Calculated properties

We ran rev-vdW-DF2 on Ge4S7SeSn4 (space group No. 1) and found that its ΔE_mix vs. P21/c SnGeS2 and P21/c SnGeSe2 is 2.065 meV/atom.